When MnLi₈O₆ (space group R3̄, #148) (pressure: 2.5 GPa) is calculated with LAK, the max. atomic spin moment m_s is 2.913 μ_B.